First-principles data

## Ti₂Zr (space group Cmcm)
r2SCAN results
avg. Bader charge (Zr): 0.02 e
avg. Bader charge (Ti): -0.01 e

## NbIr₃Ba₄O₁₂ (space group R3̄m)
r2SCAN results
avg. Bader charge (Ba): 1.63 e
avg. Bader charge (Ir): 1.57 e
avg. Bader charge (Nb): 2.78 e
avg. Bader charge (O): -1.17 e

## CsBi3Se5 (space group Pnma)
r2SCAN+rVV10 results
avg. Bader charge (Cs): 0.81 e
avg. Bader charge (Bi): 1.14 e
avg. Bader charge (Se): -0.84 e

## ScRu2RhGa4 (space group R-3m)
r2SCAN results
avg. Bader charge (Sc): 1.47 e
avg. Bader charge (Ru): -0.93 e
avg. Bader charge (Rh): -0.66 e
avg. Bader charge (Ga): 0.26 e

## Mg₃NaSi₄O₁₁F (space group C2)
r2SCAN results
avg. Bader charge (Na): 0.90 e
avg. Bader charge (Mg): 1.77 e
avg. Bader charge (Si): 3.33 e
avg. Bader charge (O): -1.69 e
avg. Bader charge (F): -0.91 e

## NbV3O8 (space group Cm)
r2SCAN+U results
avg. Bader charge (Nb): 2.86 e
avg. Bader charge (V): 2.13 e
avg. Bader charge (O): -1.16 e

## Y6Zn2Sb (space group Immm)
r2SCAN results
avg. Bader charge (Y): 1.09 e
avg. Bader charge (Zn): -2.15 e
avg. Bader charge (Sb): -2.22 e

## titanium(II) sulfide (space group P6̄m2)
r2SCAN results
avg. Bader charge (Ti): 1.36 e
avg. Bader charge (S): -1.36 e